| Formula | Space group | Theory | Remark | E_mix (ref. Sn₃Si₄C₃ and Sn₃Ge₄C₃, both Cm) [meV per atom] |
|---|---|---|---|---|
| Sn₃SiGe₃C₃ | Cm, #8 | DFT-HSE06 | doubtful: the cell and its end members may not have kept one structure | 51.88 |